crystal & space group & method & remark & ΔH$_{mix}$ relative to SrMg$_4$O$_5$ (C2/m) and SrZn$_4$O$_5$ (C2/m) [meV per atom] \\
\hline
SrMgZn$_3$O$_5$ & Cm & SCAN+rVV10 & doubtful: it includes the strain energy of another functional's geometry & -12.41 \\
SrMg$_2$Zn$_2$O$_5$ & C2/m & HSE06 & doubtful: it includes the strain energy of another functional's geometry & -21.35 \\